Simulation summary

Calculations on an O atom (bonded to 3 In and 1 Zn; 3.67 Å from the defect) at an O vacancy holding one H (charge +1; as H on metal; the missing O was bonded to 2 In, 1 Ga and 1 Zn; nearest metals In at 2.1 Å, Ga at 2.1 Å, In at 2.2 Å, Zn at 2.4 Å and Zn at 3.4 Å) in amorphous 4:1:1 indium-gallium-zinc oxide with DFT (r2SCAN) (remark: such values missed their lab check; a learned potential made the glass) yield a ¹⁷O quadrupole coupling C_Q (eQV_zz/h) of -2.69 MHz and an electric field gradient asymmetry parameter of 0.77.

With r2SCAN-D4/SMD//B3LYP-D4, we obtain for the cleavage of the Si–Br bond by water, assisted by HF, in the SiH2(SiH3)–Br cluster model of halogen-etched silicon in aqueous solution (explicit solvation by 3 further H2O, 1 mol dm⁻³ etchant, direct mechanism involving no adduct, as an alternative to the lowest route found) (remark: this method missed its lab check; rough, as a constrained structure stands in for a saddle) a largest free energy barrier at 25 °C measured from the reactants or any preceding minimum of 45.9 kJ/mol.

With PBEsol ΔSCF on HSE06 geometries, we obtain for an O atom (bonded to 3 Al at 1.80 to 1.90 Å; 1.9 Å from the defect's centre; 3.8 Å into the amorphous Al2O3 from the interface) at an O vacancy (charge +2; 5.1 Å into the amorphous Al2O3 from the interface) in a stack of a-Al2O3/a-InGaZn4O7 stack (remark: atoms' shifts narrowly missed their lab check; one small model of the interface; includes a wider rearrangement of the stack) an O 1s core-level shift relative to the same atom in the defect-free structure of 1.87 eV, an O 1s core-level shift in the initial-state approximation, with respect to the same atom in the absence of the defect of 1.91 eV and a contribution of final-state screening to the oxygen 1s XPS shift compared with the same atom without the defect of -0.04 eV.

Calculations on the nucleophilic cleavage by F⁻ of the Si–N bond in the Si(NH2)F2-NHSiH3 cluster model of Si3N4 in aqueous media (3 extra explicit H2O, [etchant] = 1 M, associative pathway) with ωB97M-V/SMD//B3LYP-D4 (remark: this method missed its lab check) yield a Gibbs energy of the seventh transition state relative to the separated reactants (Si-N breaks, 25 °C) of 14.5 kJ/mol and a product-complex free energy at 25 °C, referenced to the free reactants of -53.0 kJ/mol.

Calculations on MoO2Cl adsorbed on Si-terminated Mo3Si(110) with rev-vdW-DF2 yield a d(Mo_ads–Si_surf), shortest of 2.48 Å, a minimum Mo-Mo bond length between adsorbate and surface of 2.70 Å, a d(O_ads–Si_surf), shortest of 1.72 Å, a d(O_ads–Mo_surf), shortest of 2.21 Å, a Mo–Cl bond length in the adsorbate of 2.35 Å and a r_max(Mo–O), adsorbate-internal bonds of 2.02 Å.

With hybrid DFT (HSE06), we obtain for F migration by the interstitial mechanism in alpha-quartz SiO2 in P3221 (path: the lowest for long-range travel along one line, charge -1) (remark: a rival form or path lies close; not checked against measurements) a lowest eigenvalue of the saddle-point elastic dipole tensor relative to the orientation-averaged ground state (positive for lattice expansion) of -6.1 eV, a middle principal value of the elastic dipole difference between the transition state and the orientational average of the ground state, positive for expansion of -4.7 eV and a largest principal value of the saddle-point elastic dipole tensor relative to the orientationally averaged ground-state dipole tensor (positive for lattice expansion) of 5.1 eV.

Calculations on the reaction cyclo[CCCH2CHCHCHCHCH]* → cyclo[CCCH2CCHCHCHCH]* + H* on Al/Ir-terminated IrAl(110) with RPBE//rev-vdW-DF2 yield a reaction barrier measured from the adsorbed reactant of 1.50 eV.

Calculations on the point defect Ag(Co) in CoSi2 in Fm-3m with PBEsol on r2SCAN geometries (remark: not checked against measurements) yield an Ag impurity formation energy, referenced to bulk Ag and bulk Co of 2.89 eV.

Calculations on the ligand transfer F* + Al(C2H5)3 → C2H5* + AlF(C2H5)2, which hands C2H5 to a top Zn atom (originally bonded to 4 F and 1 O) on fluorinated wurtzite ZnO(10-10), with 11.9 F per nm² (1.34 nm² cell) with r2SCAN+rVV10 (remark: this method missed its lab check on barriers; a higher saddle may lie on the way; a lower path may exist; the surface is metastable, as it has a lower form) yield a TS energy relative to separated reactants of -1.28 eV.

With ωB97M-V without VV10//ωB97X-D3(BJ), we obtain for gaseous Si(OtBu) (name: (tert-butoxo)silicon) a μ of 2.05 D.

With HSE06 on r2SCAN geometries, we obtain for Cr on Ga's site at the threading edge (a-type) dislocation in GaN in P63mc (Burgers vector 1/3⟨11-20⟩, line along [0001], glide plane (1-100), core structure: 5/7 ring, one defect per 10.4 Å of line) (remark: not checked against measurements) an equilibrium charge state q at the dislocation core for EF = E_VBM + 51% of Eg of 0.00 e, a most stable charge state in the bulk with the Fermi level 51% of the way up the gap of 1 e, a (0/-1) transition level above the bulk valence band maximum for the defect at the dislocation core of 2.43 eV, a (+1/0) transition level above the bulk valence band maximum for the defect in bulk material of 2.01 eV and a (0/-1) transition level above the bulk valence band maximum for the defect in bulk material of 3.01 eV.

Calculations on F on C's site in C in Fd-3m (charge 0, spin 3/2, about C3v symmetry, nucleus: F with 1 C at 1.35 Å, part of the defect, 2.02 Å from the atom with the most spin) with PBEsol on HSE06 geometries (remark: a state with opposed spins is lower; not HSE06's ground state) yield a Voronoi spin population of the atom of 0.204 electrons.

Calculations on Mg-Ti codoped zincblende Al0.67Sc0.33N with 8.33% and 8.33% of the cations replaced, respectively (fully relaxed, single Al24Sc16Ti4Mg4N48 SQS) with HSE06 on r2SCAN+rVV10 geometries (remark: not checked against measurements) yield a ΔEv relative to wurtzite (anion alignment) of -0.05 eV and a CBM relative to wurtzite CBM (aligned at the anions) of 0.01 eV.

With DFT (r2SCAN), we obtain for amorphous Ru50Ta50 with one Ru atom replaced by B (site-averaged) (remark: a learned potential made the glass) a Bader charge of B of -0.67 e, a volume assigned to boron by Bader partitioning of the charge density of 10.4 Å3, an atomic magnetic moment of B of 0.0 Bohr magnetons and a shortest interatomic distance from B of 2.23 Å.

Calculations on V_O containing one H in amorphous In_10Ga_1Zn_1O_x (0 charge state, H–In bond lengths 1.98 Å and 2.00 Å, shortest H···O distance 2.58 Å) with DFT (r2SCAN) (remark: a learned potential made the glass) yield a Bader charge of H of -0.41 e.

With PBEsol on r2SCAN geometries, we obtain for W impurity in Mo2C in Pbcn (rich limits from the elemental reference phases or the onset of spontaneous vacancy formation, neglecting secondary compound phases) (remark: the same calculation in r2SCAN missed its lab check) an equilibrium Ea for Mo-vacancy-assisted diffusion from the ground-state site, Mo-rich of 5.70 eV and an activation energy for Mo-vacancy-mediated diffusion at equilibrium under C-rich conditions, referenced to the most stable site of 5.40 eV.

Calculations on ring-closed CH2CH2CH2CHCH adsorbed on the aluminum-terminated (110) face of Al3Ta with r2SCAN+rVV10//rev-vdW-DF2 (remark: the same calculation in rev-vdW-DF2 missed its lab check on binding energies) yield a Gibbs free energy change on adsorption (harmonic) at 200 °C and 10 Pa of 0.77 eV, a Gibbs free energy change on adsorption (harmonic) at 300 °C and 10 Pa of 1.04 eV and a Gibbs free energy change on adsorption (harmonic) at 400 °C and 10 Pa of 1.31 eV.

With harmonic transition-state theory on r2SCAN+rVV10//rev-vdW-DF2, we obtain for the reaction Ir(EtCp)(cod)* → Ir(cod)* + (EtCp)* on Si-terminated IrSi(011) (axes b < a < c) (cod: 1,5-cyclooctadiene) (remark: the same calculation in rev-vdW-DF2 missed its lab check on barriers; the barrier may be far too high, as the path may not begin at the reactant's lowest pose; DFT didn't follow the whole path) a log10 of the forward rate coefficient in s⁻¹ at 200 °C of 0.9, a log10 of the forward rate coefficient in s⁻¹ at 300 °C of 2.9, a log10 of the forward rate coefficient in s⁻¹ at 400 °C of 4.3, a log10 of the reverse rate coefficient in s⁻¹ per surface site at 300 °C, for unit coverages of the reacting species of -18.5 and a log10 of the reactive sticking coefficient at 300 °C of -1.9.

With B2GP-PLYP-D3(BJ)//ωB97X-D3(BJ), we obtain for the gas-phase dissociation Zn(Me-amd)2 → Zn(Me-amd) + Me-amd (Me-amd: N,N'-dimethylacetamidinato) (remark: not checked against measurements) a bond dissociation energy at 0 K of 3.82 eV.

With ωB97M-V//ωB97X-D3(BJ), we obtain for the gas-phase ion-pair formation e⁻ + Cu(acac)(PH3) → Cu(acac)⁻ + PH3⁺ + e⁻ (acac: acetylacetonato) (remark: not checked against measurements) a thermochemical threshold at 0 K of 10.85 eV.

With hybrid DFT (HSE06), we obtain for the point defect W(B) in zinc blende BAs (net charge -1, off-centre W in the optimised geometry, akin to an interstitial with an adjacent vacancy) (remark: rough, as its electronic state depends on the k-points; rough, as it relaxed to another structure than r2SCAN's; that move may be an artifact of one k-point) a W–As distance for the 2nd to 3rd nearest As atoms among the neighbors of W and of its initial site of 2.48 Å, a W–As stretching force constant for the 2nd to 3rd nearest As atoms among the neighbors of W and of its initial site of 8.8 eV/Å², a distance r(W–As) to the 4th–5th closest As (counting the neighbours of W and those of its starting position) of 2.53 Å, a k_stretch(W–As) for the 4th–5th closest As to W among those adjacent to it or to its initial site of 9.1 eV/Å², a tungsten–arsenic separation for the 6th closest As in the combined coordination environment of W and its unrelaxed site of 2.56 Å and a stretching constant k(W–As) for the 6th nearest As among atoms neighboring W or its starting site of 9.3 eV/Å².

With rev-vdW-DF2, we obtain for one V atom on free-standing monolayer 1H-NbS2 with one S vacancy in the upper face (where it lands from above) a Bader charge of V of 0.72 e, a Hirshfeld moment on V of 1.25 Bohr magnetons, a net spin moment of 1.08 Bohr magnetons, a minimum V–S distance of 2.28 Å and a minimum V–Nb distance of 2.62 Å.

Calculations on a surface Al atom (bonded to 3 O, and to F of the adsorbate; 0.3 Å above the adsorbate-free surface's top heavy atom; one of 2 alike) beside the adsorbed product of the step MoF6 → MoF5* + F* on pristine α-Al2O3(0001) (0.73 nm⁻² coverage) with PBEsol ΔSCF on r2SCAN+rVV10 geometries (remark: its lab check passed, but had no case like this; its calibration, in a metal, may not carry over; the product may have lower forms) yield an Al 2p3/2 core-electron binding energy (CEBE) from the adsorbate-free substrate's vacuum level on a scale anchored to one measured line of 78.97 eV.

With r2SCAN + a Boltzmann size-effect model, we obtain for CaPt5 in P6/mmm (grain-boundary-free, perfectly rough surfaces (p = 0), orientationally averaged) (remark: not checked against measurements; its bulk resistivity comes from a calculation that missed its lab check) a resistivity of a 5 nm wide square wire at 295 K of 43.6 μΩ cm, a resistivity of a 10 nm wide square wire at 295 K of 30.6 μΩ cm, a resistivity of a 20 nm wide square wire at 295 K of 24.1 μΩ cm and a resistivity of a 50 nm wide square wire at 295 K of 20.4 μΩ cm.

Calculations on *MoOCl4 + *Si → *MoOCl3 + *SiCl on Mo(110) with RPBE//rev-vdW-DF2 (remark: this method puts whole depositions too far uphill) yield a reaction energy with each species adsorbed separately of -0.40 eV.

Calculations on atomic Cl adsorbed on TiN(111), with a full layer of O in the places of the next N, and H on one O in three (coverage 1.08 per nm²) with RPBE (remark: not checked against measurements; an idealized termination; a bond of the surface opens) yield an E_ads (negative for stable adsorption) of -2.74 eV and an adsorption energy referenced to half a gas-phase Cl2 molecule of -1.45 eV.

Calculations on the removal of one chlorine atom from an isolated SnClBr2 molecule to leave SnBr2 with PBE0-D3(BJ)//ωB97X-D3(BJ) (remark: not checked against measurements) yield a bond dissociation energy at 0 K of 2.01 eV.

Calculations on a-In-Ga-O (In:Ga = 2:1) containing an H_i defect (charge -1, hydroxyl O bonded to In at 2.18, 2.23 and 2.32 Å, next O at 1.84 Å from H) with DFT (r2SCAN) (remark: a learned potential made the glass; this method's wavenumbers just missed their lab check) yield an O-H stretching frequency in the harmonic approximation of 3420 cm^-1, an O–H bond length of 0.980 Å and a Bader charge of H of 0.60 e.

With DLPNO-CCSD(T)/CBS//B3LYP-D4 plus ωB97M-V/SMD solvation with no outer waters and a literature proton hydration energy, we obtain for the aqueous-phase H⁺ dissociation step from C2H7O7P2⁻ to C2H6O7P2²⁻ (ligand, in any protonation state: 1-hydroxyethane-1,1-diphosphonate) (remark: the same calculation in ωB97M-V/SMD missed its lab check; the method's mean absolute error on like measurements is 3.2 log units) an acidity constant pK_a at 25 °C of 6.6.

Calculations on the isolated neutral Sn–Os diatomic system (most stable electronic state found, plus sign indicates excess positive charge on the Os side) with scalar-relativistic r2SCAN yield an electric dipole moment μ(r = 0.4 Å) of 0.77 D, an electric dipole moment μ(r = 0.45 Å) of 1.48 D, an electric dipole moment μ(r = 0.5 Å) of 1.71 D, an electric dipole moment μ(r = 0.6 Å) of -0.04 D, an electric dipole moment μ(r = 0.7 Å) of -0.92 D and an electric dipole moment μ(r = 0.8 Å) of -0.73 D.

With r2SCAN+SOC + Boltzmann transport with a constant mean free path, we obtain for Lu3Ni6Si2 in Im-3m (r2SCAN structure) (remark: the same calculation in r2SCAN missed its lab check) an ordinary Hall effect (OHE) coefficient at 295 K (weak field, negative for electrons) of -13.9 ×10⁻¹⁰ m³/C.

With HSE06 (relaxed in HSE06), we obtain for oxygen vacancy (V_O) in amorphous indium gallium zinc oxide with In:Ga:Zn = 2:1:3 (162-atom cell, configuration 3) (remark: a learned potential made the glass; not checked against measurements; a lower path may be missing) a percolation threshold energy for long-range hopping above the most stable site, charge state +2 of 1.43 eV.